Simulation summary

[r2SCAN+rVV10] W (110), bare, MoO2Br2 adsorbed on a full inhibitor layer of (dimethylamino)trimethylsilane (bound by SiMe3(NMe2) → SiC5H14N* + ½ H2; 2.0 per nm²), 1.48 nm² cell: shortest adsorbate–surface Mo–W distance (Mo of the adsorbate, W of the surface) = 2.53 Å, elevation of the precursor's Mo above the highest non-hydrogen atom of the undisturbed layer = -2.9 Å, net Bader charge of the adsorbed molecule = -2.58 e